[RPBE] LiNiBi (space group Pnma, #62), (1 0 1) surface plane: adsorption energy of H by RPBE = -0.25 eV
[r2SCAN meta-GGA] delta-lithium aluminate: net moment = 0.0 μB/atom
[r2SCAN meta-GGA] MnCo2Sn3 (space group Cmmm, #65): volume = 18 Å³/atom
[r2SCAN meta-GGA] Mg2Ni3Pt (space group R-3m, #166), (01-12) surface plane: surface energy = 1.7 J/m2
[DD-RSH-CAM] NdAgS2 (space group R-3m, #166) (remark: 4f levels left out): theoretical excess of the least direct gap over the band gap by DD-RSH-CAM = 0.31 eV
[r2SCAN meta-GGA] BaMn3Co8Si3P2 (space group P4/mmm, #123): net moment = 0.0 μB/atom
[r2SCAN meta-GGA] NaVO3 (sodium metavanadate) (space group Pbcn, #60): energy of formation = -2.5 eV/atom; vs measured: NaVO3 (C2/c): formation enthalpy = -1145.8 kJ/mol, or -2.3751 eV/atom (298 K)
[r2SCAN meta-GGA] MgNi6SnN2 (space group Fm-3m, #225): density = 7.82 g/cm³, energy above competing phases = 70 meV/atom, cohesive energy = 4.39 eV/atom, states at Fermi level = 0.33 per eV per atom
[r2SCAN+rVV10] Mg18GeSe6S13 (space group P1, #1): density = 3.31 g/cm³, energy above competing phases = 27 meV/atom, cohesive energy = 3.98 eV/atom
[r2SCAN+U] BaNi3O7 (space group R-3, #148): theoretical least direct gap = 1.44 eV, theoretical band gap with spin-orbit coupling = 1.40 eV
[r2SCAN meta-GGA] Ti3Tc2Cd (space group P4/mmm, #123): density = 7.75 g/cm³, energy above competing phases = -29 meV/atom, cohesive energy = 5.03 eV/atom, states at Fermi level = 0.68 per eV per atom
[r2SCAN+rVV10] K2Zn3Se4 (space group P-4m2, #115): mean surface energy of the equilibrium shape = 0.33 J/m², share of the equilibrium shape on its main form of face = 52 %, flatness of the equilibrium shape = 1.7, elongation of the equilibrium shape = 1, sphericity of the equilibrium shape = 0.88, formation energy of a 5 nm particle = -0.885 eV per atom